Crystal & System & Theory & Remark & Result \\
\hline
reaction Al(acac)I* → Al(acac)* + I* on Al-terminated NiAl(100) & acac: acetylacetonate & rev-vdW-DF2 & this method missed its lab check; close to its periodic image, so may depend on the cell's size & reaction barrier measured from the adsorbed reactant 0.38 eV \\
surface reaction SiF3CH3_ads → CH3_ads + SiF3_ads at the Co/Si-terminated (110) surface of CoSi2 & - & rev-vdW-DF2 & this method missed its lab check; DFT didn't follow the whole path & reaction barrier measured from the adsorbed reactant 0.98 eV; ETS − E(gas-phase reactant) 0.69 eV \\
polar orthorhombic (Pca21) Hf0.25Zr0.75O2 with Mg on 3.12% of the cation sites and compensating vacancies on 1.56% of the O sites & stress-free, one quasi-random Zr24Hf7MgO63 cell & DFT (r2SCAN) & not checked against measurements & orientationally averaged ε∞ 4.88 \\
aqueous-phase reaction between H3PO4 and Se(GeH3)(GeH2OH) forming P(O)(OH)2(OGeH2OH) and SeH(GeH3) & in pure water, 1 M undissociated molecules, continuum solvation only & LC-ωPBE-D3(BJ)/SMD//B3LYP-D4 & checked against only a few measurements & ΔG_rxn at 25 °C 10.4 kJ/mol \\
fluorinated wurtzite ZnO(10-10), with 11.9 F per nm² & ligand transfer F* + SiHCl3 → Cl* + SiHFCl2, which hands Cl to a top Zn atom (originally bonded to 4 F and 1 O), 1.34 nm² cell & r²SCAN+rVV10 & this method missed its lab check on barriers; a higher saddle may lie on the way; the by-product is still bonded; the saddle covers only a later part of the step; the saddle covers only part of the step; the surface is metastable, as it has a lower form & ETS − E_products(ads) 0.17 eV \\
F/1T-HfS2 monolayer (single adatom) & - & r²SCAN+rVV10 & may depend on the cell and k-mesh & shortest adatom–Hf bond length at the global-minimum site 1.92 Å; adsorption height at the most stable site, measured from the clean surface's topmost atom 1.38 Å; Bader charge at the most stable site -0.68 e; adatom local spin magnetic moment, magnitude, by Hirshfeld analysis at the energetically most favourable site 0.00 μ_B \\
Br-substituted a-HfO2 that started with 6.7 OH per nm², with 0.8 Br per nm² replacing OH & recoil ejection of HfBr from the surface, T = 0 K, supercell area 1.19 nm², outward normal recoil of the whole HfBr species, with its Hf atom 2.37 Å deeper than the topmost atom and 6 Hf–O bonds to the surface & DFT (r2SCAN) & a learned potential made the glass & pre-kick mean Hf-O bond length to the surface 2.15 Å; initial Hf-Br bond length within the group 2.69 Å; sum of Bader charges over the group's atoms prior to recoil 1.90 e; net atomic charge from Bader analysis of the Hf atom about to be kicked 2.60 e; mean Bader charge on the bonded O neighbors before the kick -1.32 e \\
bromellite (BeO) & Br dopant on an O site (Br_O) & DFT (r2SCAN) & - & N_unpaired (q = +1) 0.0; N_unpaired (q = 0) 1; N_unpaired (q = -1) 0.0; μ_Br in the PAW sphere at defect charge state q = 0 0.00 μ_B \\
alpha-quartz SiO2 & pair made of a Sn dopant on a Si site and a Sn dopant on a Si site (Sn_Si–Sn_Si), charge -1, spin 1/2, about C1 symmetry, nucleus: O with 1 Si at 1.59 Å and 1 Sn at 1.95 Å, 3.35 Å from the atom with the most spin & hybrid DFT (HSE06) & a lower, rearranged state exists & ¹⁷O A-tensor eigenvalue of smallest magnitude -15.3 MHz; ¹⁷O A-tensor eigenvalue of intermediate magnitude -15.6 MHz; ¹⁷O A-tensor eigenvalue of largest magnitude -28.3 MHz; core contribution to the ¹⁷O Fermi contact term 3.00 MHz \\
Al(C2H5)F2_ads → Al(C2H5)F_ads + F_ads on aluminum-terminated Ni2Al3(10-11) & - & harmonic transition-state theory on RPBE//rev-vdW-DF2 & - & log10 of the forward rate constant in s⁻¹ at 200 °C 8.7; log10 of the forward rate constant in s⁻¹ at 300 °C 9.5; log10 of the forward rate constant in s⁻¹ at 400 °C 10.1; log10 of the site-normalized backward rate constant in s⁻¹ at unit coverages, 300 °C 12.0; reactive sticking coefficient at 300 °C (log10) 0.0 \\
β-Si3N4(0001) with 6.0 NH2/nm² and 6.0 NH/nm² & band of the wag of NH2 bonded to Hf and Si (the higher in wavenumber of 2 such; one mode per cell) at the reacting site after the step N-H* + N-Hf(NH2)3* → (N)2Hf(NH2)2* + NH3 (earlier: HfCl4 binds at N-H and loses Cl as HCl, then NH3 replaces the grafted group's Cl with NH2, releasing HCl (three times)), 1.5 nm² supercell & DFT (PBEsol) & not checked against measurements; the product may have lower forms; rough, from few k-points & infrared band strength per cell, summed over the two in-plane axes 370 km/mol \\
diamond(111), with one H on each top C atom, after replacing 9.1 H per nm² by Cl & reaction H(surface) + 1/2 Cl2(g) → Cl(surface) + 1/2 H2(g), surface unit cell of 0.88 nm² & rev-vdW-DF2//r²SCAN+rVV10 & r2SCAN+rVV10 missed its lab check on metals & cumulative average reaction energy up to this coverage, starting from zero 0.31 eV \\